DFT results

CaLaY2Te4 in Imma, no. 74 (Imma site ordering, fraction of unlike pairs = 62%) was studied in optB86b-vdW, where its computed band gap equals 0.00 eV.

MoSn2S4Se2 in C2/m, no. 12 (under biaxial strain of +1% in the (001) plane) was studied in PBEsol+DMFT, where its computed band gap equals 0.00 eV.